First-principles data

clean GaN(10$\bar{1}$0), surface Ga atom (bonded to 3 N, and to W of the adsorbate; 0.1 Å above the adsorbate-free surface's top heavy atom) beside reacted W(CO)6 (split into C6O5W (on Ga and N) and O (on Ga)), areal coverage of 1.01 per square nanometer by PBEsol ΔSCF on r²SCAN+rVV10 geometries (remark: its lab check passed, but had no case like this; other products may be lower) -> Ga 2p3/2 relative binding energy (substrate line set to zero) 0.64 eV
clean GaAs(110), surface Ga atom (bonded to 3 As, and to O of the adsorbate; 0.5 Å below the adsorbate-free surface's top heavy atom) beside intact adsorbed iPrOH, areal coverage of 0.74 per square nanometer by PBEsol ΔSCF on r²SCAN+rVV10 geometries (remark: its lab check passed, but had no case like this) -> Ga 2p3/2 relative binding energy (substrate line set to zero) 0.16 eV